Q: What does RPBE//rev-vdW-DF2 give for Mo(CH2CHCH2)2(ads) on Mo(110) (remark: the same calculation in rev-vdW-DF2 missed its lab check)?
A: The energy of formation from Mo(s), CH4(g) and H2(g) is 5.86 eV.

Task: estimate the HISS result for chlorine substituting for oxygen in amorphous InGaZnO4 with a low density of 5.24 g/cm³ (in place of an O atom that was bonded to Ga at 1.84 and 1.84 Å and Zn at 2.04 Å, Fermi level at the bottom of the conduction band, with 1/2 Cl2 and 1/2 O2 as references) (remark: a learned potential made the glass; not checked against measurements; one site in one model).
Answer: E_form, charge state +1 2.31 eV and E_form, charge state -1 3.27 eV

Task: estimate the RPBE//rev-vdW-DF2 result for CCHC(ads) on Ru(10-15) (remark: the same calculation in rev-vdW-DF2 missed its lab check).
Answer: ΔE_form (ref. CH4(g) and H2(g)) 4.17 eV